Simulation summary

Q: What does r²SCAN on r²SCAN+rVV10 geometries give for a surface Ru atom (bonded to 9 Ru, and to N and Ti of the adsorbate; 0.2 Å above the adsorbate-free surface's top heavy atom) beside intact adsorbed Ti(NMe2)4 on clean Ru(0001) (coverage = 0.99/nm2)?
A: The Ru Bader charge (ground state) is -0.01 e and the final-state partial charge on Ru from Bader analysis, including the charge of the core hole is -0.27 e.